Simulation summary

## α-quartz SiO2 (P3221), Hf on Si's site next to Mg on Si's site, in its lowest form at each charge
DD-r²SCAN results
remark: the pair may not be bound; depends on the cell's size; not checked against measurements
d(ET − EV)/dp, -1/-2 level: 34 meV/GPa
pressure coefficient of the (-1/-2) transition level relative to the conduction band, as depth below the CBM: 95 meV/GPa